Computed values

Task: estimate the r²SCAN+rVV10 result for a monolayer of TaOCl2 isostructural with NbOI2 (geometry optimization started from a polar phase) (remark: this method missed its lab check; it has no polar well).
Answer: δ_M along the M–O chain axis 0.000 Å